r²SCAN run on Zr impurity in the Σ5 (001) twist GB of fcc Rh, 1 solute atom per 0.72 nm² (remark: not checked against measurements) finished: free surface segregation energy E_seg (bulk Rh substitutional reference, most stable site on either fracture surface, exothermic negative) = -0.43 eV